{"compound": "ordered AlP0.25As0.5Sb0.25", "space_group": "P-42m, tetragonal", "method": "GAM", "remark": "doubtful", "one-third of the trace of the high-frequency dielectric tensor": 9.705, "direction-averaged n(0)": 3.115}
{"compound": "BeZn3TeS3", "space_group": "Cm, monoclinic", "method": "r2SCAN meta-GGA", "one-third of the trace of the high-frequency dielectric tensor": 5.985, "direction-averaged n(0)": 2.446}
{"compound": "CsInSe2", "space_group": "C2/c, monoclinic", "method": "r2SCAN meta-GGA", "one-third of the trace of the high-frequency dielectric tensor": 4.078, "direction-averaged n(0)": 2.019}
{"compound": "ordered Rb0.6K0.4I", "space_group": "Immm, orthorhombic", "method": "GGA-PBEsol", "one-third of the trace of the high-frequency dielectric tensor": 3.055, "direction-averaged n(0)": 1.748}
{"compound": "Li2HgSiSe4", "space_group": "I-42m, tetragonal", "method": "r2SCAN meta-GGA", "one-third of the trace of the high-frequency dielectric tensor": 6.125, "direction-averaged n(0)": 2.475}
{"compound": "CsBe4As3", "space_group": "P4/mmm", "method": "GGA-PBEsol", "remark": "doubtful", "one-third of the trace of the high-frequency dielectric tensor": 9.238, "direction-averaged n(0)": 3.039}
{"compound": "ordered Ba0.5Sr0.5HfO3", "space_group": "R3, rhombohedral", "method": "GGA-PBEsol", "one-third of the trace of the high-frequency dielectric tensor": 4.061, "direction-averaged n(0)": 2.015, "signed birefringence (n_ε − n_ω)": -0.084}
{"compound": "Cs2H2FCl3", "space_group": "Fmm2", "system": "+2.4% uniaxial strain along [100]", "method": "r2SCAN meta-GGA", "one-third of the trace of the high-frequency dielectric tensor": 2.282, "direction-averaged n(0)": 1.511}
{"compound": "LaBiInS4Cl", "space_group": "Cm", "method": "GGA-PBEsol", "one-third of the trace of the high-frequency dielectric tensor": 9.446, "direction-averaged n(0)": 3.073}
{"compound": "Sr2SnO2Se2", "space_group": "C2/m", "method": "GGA-PBEsol", "one-third of the trace of the high-frequency dielectric tensor": 6.056, "direction-averaged n(0)": 2.461}
{"compound": "Ag3NbS2Te2", "space_group": "Cmm2, orthorhombic", "method": "r2SCAN meta-GGA", "one-third of the trace of the high-frequency dielectric tensor": 5.848, "direction-averaged n(0)": 2.418}
{"compound": "Ca2MgAl6C6", "space_group": "P-31m, trigonal", "method": "GGA-PBEsol", "remark": "doubtful", "one-third of the trace of the high-frequency dielectric tensor": 8.859, "average lattice thermal conductivity at 300 K [W/(m·K)]": 12.83, "phonon thermal conductivity κ_ph in the plane normal to c at 300 K [W/(m·K)]": 14.58, "lattice contribution to the c-axis thermal conductivity at 300 K [W/(m·K)]": 9.328, "orientation-averaged phonon thermal conductivity at 300 K for isotopically pure material [W/(m·K)]": 13.06, "direction-averaged n(0)": 2.976}
{"compound": "Li2MgGeSe2S2", "space_group": "C2", "method": "r2SCAN meta-GGA", "one-third of the trace of the high-frequency dielectric tensor": 4.464, "direction-averaged n(0)": 2.113}
{"compound": "In3Al2P2As3", "space_group": "Imm2", "method": "GGA-PBEsol", "remark": "doubtful", "one-third of the trace of the high-frequency dielectric tensor": 11.35, "direction-averaged n(0)": 3.369}
{"compound": "K3ClBr2", "space_group": "P-3m1, trigonal", "system": "at p = 2 GPa", "method": "DFT-LDA", "one-third of the trace of the high-frequency dielectric tensor": 2.668, "direction-averaged n(0)": 1.633, "signed birefringence (n_ε − n_ω)": -0.002}
{"compound": "KTlS3", "space_group": "Cmc2_1, orthorhombic", "system": "[001], [010] shear strain component = +2.25%", "method": "r2SCAN meta-GGA", "remark": "doubtful", "one-third of the trace of the high-frequency dielectric tensor": 5.896, "direction-averaged n(0)": 2.428}